DFT results

Task: estimate the HSE06 without dispersion (on r²SCAN+rVV10's structures) result for CdF2·2H2O (I-4m2) (scheme: MBD-FI, parts: layers).
Answer: HSE06 exfoliation energy without dispersion correction 74.6 meV/Å^2

Task: estimate the HSE06 without dispersion (on r²SCAN+rVV10's structures) result for β-gallium(II) sulfide (scheme: MBD-FI, parts: layers).
Answer: HSE06 exfoliation energy without dispersion correction -2.3 meV/Å^2

Task: estimate the HSE06 without dispersion (on r²SCAN+D4's structures) result for Te3SO12 (P-1) (scheme: MBD, parts: layers).
Answer: HSE06 exfoliation energy without dispersion correction -3.5 meV/Å^2

Task: estimate the HSE06 without dispersion (on r²SCAN+U+rVV10's structures) result for Co4(HPO2Cl)(H2PO2)3Cl4·4H2O (No. 1) (scheme: MBD-FI, parts: layers).
Answer: HSE06 exfoliation energy without dispersion correction -2.3 meV/Å^2

Q: What does HSE06 without dispersion (on r²SCAN+rVV10's structures) give for Co2Al3Te8 (P-3m1) (scheme: MBD-FI, parts: layers)?
A: The HSE06 exfoliation energy without dispersion correction is 0.8 meV/Å^2.

Q: What does HSE06 without dispersion (on r²SCAN+rVV10's structures) give for LiSbSeS (No. 62) (scheme: MBD-FI, parts: layers)?
A: The HSE06 exfoliation energy without dispersion correction is 25.1 meV/Å^2.

Q: What does HSE06 without dispersion (on r²SCAN+rVV10's structures) give for CaAu(BF4)F6 (No. 143) (scheme: MBD-FI, parts: layers)?
A: The HSE06 exfoliation energy without dispersion correction is -1.5 meV/Å^2.

Task: estimate the HSE06 without dispersion (on r²SCAN+D4's structures) result for AlMo3Si2(NH)2(OH)N6 (No. 8) (scheme: MBD-FI, parts: layers).
Answer: HSE06 exfoliation energy without dispersion correction 67.5 meV/Å^2